crystal & space group & system & theory & result & experiment \\
\hline
LiYCo2Ni2 & Imm2 & - & r2SCAN & formation energy -0.13 eV/atom & - \\
Tl$_2$CdGeSe$_4$ & I-42m & - & HSE06 & calculated electronic band gap 1.12 eV & band gap 1.71 eV (tetragonal) \\
Cs$_2$MnPdCl$_6$ & P4/mmm & - & r2SCAN+U+rVV10 & largest site-resolved magnetic moment 4.44 μ_B; saturation magnetic polarisation J$_s$ 0.00 T; energy change from FM to the most stable non-FM ordering -66 meV per magnetic atom & - \\
TlAlTe$_2$ & I-4m2 & - & r2SCAN+rVV10 & formation energy -0.47 eV/atom & - \\
NiFeS & Cmcm & - & r2SCAN+rVV10 & net spin moment 0.00 μ_B/atom & - \\
K$_2$NiP$_2$ & Cmcm & start: r²SCAN & GW (G₀W₀@r2SCAN) & calculated electronic band gap 0.82 eV & - \\
RbTaO$_2$(SeO$_4$) & Aem2 & - & r2SCAN & mass density 4.80 g/cm3; E$_{coh}$ per atom 5.06 eV/atom & - \\
CrSCl & I4$_1$md & - & PBE & mass density 3.24 g/cm3; signed distance to the hull of all other phases (positive above) 36 meV/atom; E$_{coh}$ per atom 3.77 eV/atom & - \\
Hf$_3$ZrTiZn$_4$ & I4mm & without spin polarization & r2SCAN & formation energy -0.23 eV/atom & - \\
CoRh$_2$Zn & Fm-3m & transition: Curie & PBE linear response, mean field & Curie temperature T$_C$ in the mean-field approximation (linear-response method) 979 K & - \\
Cs$_2$MgPdF$_6$ & I4/mmm & - & r2SCAN+rVV10 & formation energy -2.83 eV/atom & - \\
AgZn$_2$InS$_4$ & I-4 & - & r2SCAN+rVV10 & formation energy -0.75 eV/atom & - \\